Computed values

1. B1 TiC: AM05 (remark: without LO-TO splitting) highest phonon wavenumber at q = 0 (without LO–TO splitting) 544 cm-1